Calculated properties

| crystal | space group | case | theory | remark | result |
|---|---|---|---|---|---|
| Fe2Pd8Au | C2/m | (001) surface, 11.8 Å film | HSE06 | doubtful: it includes the strain energy of another functional's geometry | surface energy per unit area 1.72 J/m2 |
| monoclinic ZrTi4Ir(100) surface | C2/m | t_film = 8.1 Å | PBEsol | - | surface energy per unit area 2.42 J/m2 |
| tetragonal AgGa2AsSe2 | I-4m2 | - | PBEsol | - | E_form -0.36 eV/atom |
| monoclinic CsRb2Cr3Se6 | Cm | - | r²SCAN+rVV10 | - | average volume per atom 25.0 Å3/atom |
| monoclinic ordered In0.5Ga0.5S0.125Se0.875 | Cm | neutral point defect S_{In} (site 3 of 4), 48-atom supercell, elemental reference states | r²SCAN+rVV10 | doubtful: it includes the strain energy of another functional's geometry | formation energy E_f 2.41 eV |
| orthorhombic ordered ZnCl1.5Br0.5 | Pmm2 | - | HSE06+D3 | - | lattice constant a 3.732 Å; b 3.779 Å; c 11.18 Å |
| tetragonal CaNi4Sn2(101) surface | I4/mcm | t_film = 8.1 Å | r²SCAN | - | electron work function 3.95 eV |
| monoclinic Cr3Ga4 | C2/m | point defect Sb_{Cr} (next to 5 Cr and 7 Ga), 1 in every 18 substituted | PBEsol | doubtful | DOS near E_F (about ±0.4 eV) 0.666 states/eV per atom; spin polarization P close to the Fermi level 1.85 %; total spin magnetic moment of the cell 2.456 μB; highest spin magnetic moment among all atomic sites 1.434 μB |
| rhombohedral CdInAsS(11-20) surface | R3m | t_film = 8.5 Å | PBEsol | - | E_vac − E_VBM 5.43 eV |
| tetragonal MnAuAg(110) surface | I4mm | t_film = 9.4 Å | r²SCAN | - | average distance from each atom to its closest neighbor 2.763 Å; height difference between the highest and lowest nuclei in the film 7.179 Å; shortest interatomic contact 2.742 Å |
| tetragonal LaPdZnGe2 | I-4m2 | neutral point defect La_{Pd}, 25-atom supercell, elemental reference states | r²SCAN | - | formation energy E_f 3.18 eV |
| rock-salt ZrN | Fm-3m | - | AM05 | - | DOS near E_F (about ±0.4 eV) 0.332 states/eV per atom |
| orthorhombic Zr3TaSi2(110) surface | Fmm2 | t_film = 9.0 Å | rMS-RPBEl | - | electron work function 3.37 eV |
| monoclinic YPd6Cu6 | C2/m | point defect Cd_{Pd} (site 3 of 3), 1 in every 12 substituted | PBEsol | - | DOS near E_F (about ±0.4 eV) 0.359 states/eV per atom |
| hexagonal Ag3Cu(0001) surface | P6_3/mmc | t_film = 9.1 Å | PBEsol | - | calculated energy gap 0.00 eV |
| rhombohedral ordered TiPtGe0.75Si0.25 | R3m | neutral point defect V_{Pt} (site 3 of 4), 36-atom supercell, elemental reference states | HSE06 | doubtful: it includes the strain energy of another functional's geometry | formation energy E_f 4.16 eV |